Calculated properties

RPBE on rescaled r²SCAN geometries run on osmium (space group P6₃/mmc, no. 194), freestanding 0.96-nm-diameter nanowire oriented along the [2-1-10] direction, 14 atoms per period (remark: not checked against measurements) finished: excess energy over the bulk crystal (0 K) = 1.242 eV/atom, excess energy per nominal surface area (0 K) = 3.33 J/m²